DFT results

## Ac5TlAl5 (space group P-6m2)
r2SCAN results
mean interband ε″ (800–2500 nm): 45

## Cu2LaScSn2 (space group P-3m1, no. 164)
r2SCAN results
mean interband ε″ (800–2500 nm): 21

## La2Rh2Ga (space group Immm)
r2SCAN results
mean interband ε″ (800–2500 nm): 33

## ordered Sr0.75Ca0.25Sn3 (space group P4/mmm, no. 123)
r2SCAN results
mean interband ε″ (800–2500 nm): 87